Computed values

| Crystal | System | Theory | Remark | Calculated energy band gap (counting any defect levels) [eV] |
|---|---|---|---|---|
| Ti-doped m-HfO2 (P21/c), 12.5 cat% Ti | σ = 0, single SQS configuration, Hf28Ti4O64 | DFT-HSE06 | not checked against measurements | 4.65 |